NiCuCs₂As₂ (P1, #1)
functional: MS-PBEl
remark: doubtful: it includes the strain energy of another functional's geometry
mixing energy relative to CsCuAs and CsNiAs in the C2/m structure: 9.027 meV per atom